CaTeO4 (Pbcn)
functional: DFT-r2SCAN
distance to the next valence band: 0.00 eV

LiSr2CuP2 (P-6m2)
functional: DFT-r2SCAN
distance to the next valence band: 0.00 eV

C$_7$H$_2$F$_4$N$_2$O (P2$_1$/c)
functional: r²SCAN+rVV10
distance to the next valence band: 0.00 eV

SiBr4 (P21/c)
functional: r²SCAN+rVV10
distance to the next valence band: 0.00 eV